Calculated properties

CaIrO3 [Cmcm] was studied in DFT-PBEsol, where its elastic stiffness constant C33 equals 357 GPa, its elastic stiffness constant C44 equals 63.3 GPa and its elastic stiffness constant C66 equals 70.5 GPa.